Computed values

Decohesion at a (0001) layer of interstitial hydrogen atoms in cobalt metal (Co) (space group P6₃/mmc, #194) (19.12 H atoms/nm² (1 per primitive in-plane cell), charge-neutral supercell, cleaved between atomic layers 1.98 Å apart) was studied in PBEsol, where its rigid-body separation energy E_sep at a crack opening of 0.25 Å equals 0.384 J/m², its rigid-body separation energy E_sep at a crack opening of 0.45 Å equals 0.962 J/m², its rigid-body separation energy E_sep at a crack opening of 0.65 Å equals 1.563 J/m², its rigid-body separation energy E_sep at a crack opening of 0.9 Å equals 2.212 J/m², its rigid-body separation energy E_sep at a crack opening of 1.4 Å equals 3.037 J/m² and its rigid-body separation energy E_sep at a crack opening of 2.2 Å equals 3.521 J/m².
Decohesion at a (111) layer of lanthanum atoms substituting for aluminum in aluminium (Al) (space group Fm-3m, #225) (3.63 La atoms/nm² (1 per 4 primitive surface cells), charge-neutral supercell, cleaved between atomic layers 2.30 Å apart) was studied in r2SCAN (remark: the guests by themselves already part the crystal), where its rigid-body separation energy E_sep at a crack opening of 0.25 Å equals 0.081 J/m², its rigid-body separation energy E_sep at a crack opening of 0.45 Å equals 0.214 J/m², its rigid-body separation energy E_sep at a crack opening of 0.65 Å equals 0.366 J/m², its rigid-body separation energy E_sep at a crack opening of 0.9 Å equals 0.552 J/m², its rigid-body separation energy E_sep at a crack opening of 1.4 Å equals 0.866 J/m² and its rigid-body separation energy E_sep at a crack opening of 2.2 Å equals 1.193 J/m².